Simulation summary

reaction Ru(chd)(CO)3* → Ru(chd)(CO)2* + CO* on Al-terminated RuAl(100) precovered with 6.2 CH3 per nm², 1.61 nm² cell, chd: 1,3-cyclohexadiene by RPBE//rev-vdW-DF2 → apparent activation energy relative to the gas-phase reactant 4.37 eV, ΔEa,app (covered − clean), with gas-phase reference states 3.45 eV
CH3OH* dissociation into CH3* and OH* on Br-precovered Mo(321) (6.3 Br/nm²), 1.11 nm² cell by optB88-vdW//rev-vdW-DF2 (remark: the same calculation in rev-vdW-DF2 missed its lab check on clean surfaces' barriers; a structure isn't fully relaxed; the layer rearranges into a higher form than its reference, and a lower one may exist; a lower path, on which other bonds change too, may exist; any barrier to entering the layer is left out) → apparent activation energy relative to the gas-phase reactant 0.17 eV
the reaction AlH(CH3)2* → AlH(CH3)* + CH3* on Al-terminated γ-TiAl(110) precovered with 10.2 CH3 per nm², 1.37 nm² cell by optB88-vdW//rev-vdW-DF2 (remark: the same calculation in rev-vdW-DF2 missed its lab check on clean surfaces' barriers; the layer has a lower arrangement that the search missed; the surface itself rearranges; the layer rearranges into a higher form than its reference, and a lower one may exist; may include a further rebuilding of the surface) → apparent activation energy relative to the gas-phase reactant 2.47 eV
HCHO* decomposition to CH2* and O* on the (111) face of iridium carrying 3.1 acetylacetonate groups per square nanometer, 1.61 nm² cell, acac: acetylacetonate by RPBE//rev-vdW-DF2 (remark: the layer has a lower arrangement that the search missed; the barrier may be too high, as the path starts above the reactants' lowest state; the search may have missed a lower arrangement of the layer) → apparent activation energy relative to the gas-phase reactant 2.13 eV
HF(ads) → F(ads) + H(ads) on Al3Ti(110) (Al termination) with 15.0 F nm⁻² preadsorbed, 1.4 nm² cell by r2SCAN+rVV10//rev-vdW-DF2 (remark: the same calculation in rev-vdW-DF2 missed its lab check on clean surfaces' barriers; the layer has a lower arrangement that the search missed; the barrier may be too high, as the path starts above the reactants' lowest state; the surface itself rearranges; counts from the reactant's rearranged layer; the top may be too high, as its layer is in a higher form than the reactant's; may include a further rebuilding of the surface; a lower path, on which other bonds change too, may exist; the saddle is mainly another motion than the bond's breaking) → apparent activation energy relative to the gas-phase reactant 1.47 eV, ΔEa,app (covered − clean), with gas-phase reference states 1.61 eV
bond cleavage in adsorbed Si3H8 yielding SiH3SiHSiH3* + H* on the Mo/Si termination of tetragonal MoSi2(110) by RPBE//rev-vdW-DF2 (remark: it probably has a faster way to split) → apparent activation energy relative to the gas-phase reactant -1.50 eV
the reaction SiH3Cl* → SiH3* + Cl* on Si-terminated TaSi2(10-12) precovered with 3.9 N(CH3)2 per nm², 1.53 nm² cell by optB88-vdW//rev-vdW-DF2 (remark: the same calculation in rev-vdW-DF2 missed its lab check on clean surfaces' barriers; the layer rearranges into a higher form than its reference, and a lower one may exist) → apparent activation energy relative to the gas-phase reactant 0.69 eV
the reaction Al(C2H5)2(EtCp)* → Al(C2H5)(EtCp)* + C2H5* on Al-terminated NiAl(100) by RPBE//rev-vdW-DF2 → apparent activation energy relative to the gas-phase reactant -0.28 eV
reaction Ti(N(CH3)2)2Cl2* → Ti(CH3NCH2)(N(CH3)2)Cl2* + H* on Si-terminated C54-TiSi2(111) precovered with 17.6 Ti per nm², 1.36 nm² cell by optB88-vdW//rev-vdW-DF2 (remark: the same calculation in rev-vdW-DF2 missed its lab check on clean surfaces' barriers) → apparent activation energy relative to the gas-phase reactant -4.16 eV, ΔEa,app (covered − clean), with gas-phase reference states -3.70 eV
reaction [CH3][N]1[SiH]2[N]([CH3])[C]12[CH3]* → cyclo[C(CH3)N(CH3)SiHN(CH3)]* on Ni/Si-terminated NiSi(010) (axes b < a < c) by r2SCAN+rVV10//rev-vdW-DF2 (remark: the same calculation in rev-vdW-DF2 missed its lab check; it probably has a faster way to split; an earlier saddle may be higher; further bonds break past the saddle; the top lies below the separated reactants or products) → apparent activation energy relative to the gas-phase reactant -3.84 eV
the reaction Ru(EtCp)(dmpd)* → Ru(EtCp)* + dmpd* on Ru(0001) precovered with 7.5 CO per nm², 1.59 nm² cell, dmpd: 2,4-dimethylpentadienyl by RPBE//rev-vdW-DF2 (remark: the barrier may be too high, as the path starts above the reactants' lowest state; any barrier to entering the layer is left out; DFT didn't follow the whole path) → apparent activation energy relative to the gas-phase reactant 4.07 eV
the reaction Co(iPr-amd)2* → Co(CH3CH(CH3)NC(CH3)NC(CH3)CH3)(iPr-amd)* + H* on Co/Si-terminated CoSi(100) precovered with 14.1 Si per nm², 1.56 nm² cell, iPr-amd: N,N'-diisopropylacetamidinate by RPBE//rev-vdW-DF2 (remark: the surface itself rearranges; DFT didn't follow the whole path; may be bound too weakly, as this method favours another spin) → apparent activation energy relative to the gas-phase reactant 2.63 eV
the reaction Nb(CH3)3Cl2* → Nb(CH2)(CH3)2Cl2* + H* on Si-terminated NbSi2(10-12) precovered with 6.5 CH3 per nm², 1.53 nm² cell by r2SCAN+rVV10//rev-vdW-DF2 (remark: the same calculation in rev-vdW-DF2 missed its lab check on clean surfaces' barriers; the barrier may be far too high, as the path may not begin at the reactant's lowest pose; the saddle has no imaginary mode on a rigid slab; the surface itself rearranges; the layer rearranges into a higher form than its reference, and a lower one may exist; may include a further rebuilding of the surface) → apparent activation energy relative to the gas-phase reactant 0.62 eV
the reaction WBr5* → WBr4* + Br* on Si-terminated tetragonal WSi2(112) precovered with 4.8 CH3 per nm², 1.24 nm² cell by optB88-vdW//rev-vdW-DF2 (remark: the same calculation in rev-vdW-DF2 missed its lab check on clean surfaces' barriers; the surface itself rearranges; the layer rearranges into a higher form than its reference, and a lower one may exist; any barrier to entering the layer is left out) → apparent activation energy relative to the gas-phase reactant -0.55 eV
the reaction Al(CH3)2Cl* → Al(CH3)2* + Cl* on Al/Rh-terminated RhAl(110) precovered with 5.9 Cl per nm², 1.01 nm² cell by optB88-vdW//rev-vdW-DF2 (remark: the same calculation in rev-vdW-DF2 missed its lab check on clean surfaces' barriers; only an estimate, as no saddle converged) → apparent activation energy relative to the gas-phase reactant -0.31 eV, ΔEa,app (covered − clean), with gas-phase reference states 1.14 eV
the reaction SiH4* → SiH3* + H* on Ni-terminated δ-Ni2Si(100) (axes b < a < c) precovered with 1.9 (EtCp) per nm², 1.57 nm² cell by RPBE//rev-vdW-DF2 (remark: any barrier to entering the layer is left out; the top lies below the separated reactants or products) → apparent activation energy relative to the gas-phase reactant -0.48 eV
elementary step SiHF3* + * → SiHF2* + F* on Rh(100) by RPBE//rev-vdW-DF2 (remark: it probably has a faster way to split; DFT didn't follow the whole path) → apparent activation energy relative to the gas-phase reactant 1.21 eV
the reaction SiH3N(CH3)2* → SiH2N(CH3)2* + H* on Ru/Si-terminated CsCl-type RuSi(110) precovered with 6.2 CO per nm², 0.97 nm² cell by RPBE//rev-vdW-DF2 (remark: the surface itself rearranges) → apparent activation energy relative to the gas-phase reactant 0.98 eV, ΔEa,app (covered − clean), with gas-phase reference states 1.71 eV
SiH2I2* dissociation to SiH2I* + I* on the (111) face of Si-terminated NiSi2 carrying 5.2 CH2CHCH2 per nm², 1.15 nm² cell by RPBE//rev-vdW-DF2 (remark: the layer has a lower arrangement that the search missed; the barrier may be too high, as the path starts above the reactants' lowest state; the surface itself rearranges; the layer rearranges into a higher form than its reference, and a lower one may exist; the search may have missed a lower arrangement of the layer; only an estimate, as no saddle converged) → apparent activation energy relative to the gas-phase reactant 2.95 eV
reaction SiH3N(CH3)2* → N(CH3)2* + SiH3* on Si-terminated MnP-type RhSi(011) (axes b < a < c) precovered with 3.8 PF3 per nm², 1.58 nm² cell by RPBE//rev-vdW-DF2 (remark: the barrier may be far too high, as the path may not begin at the reactant's lowest pose; only an estimate, as no saddle converged) → apparent activation energy relative to the gas-phase reactant 1.37 eV, ΔEa,app (covered − clean), with gas-phase reference states 1.26 eV
the reaction Al(CH3CH(CH2)CH3)3* → Al(CH3CH(CH2)CH3)2* + CH3CH(CH2)CH3* on Al/Sc-terminated Al3Sc(111) precovered with 2.5 CH3CH(CH2)CH3 per nm², 2.03 nm² cell by optB88-vdW//rev-vdW-DF2 (remark: the same calculation in rev-vdW-DF2 missed its lab check on clean surfaces' barriers; any barrier to entering the layer is left out) → apparent activation energy relative to the gas-phase reactant -1.12 eV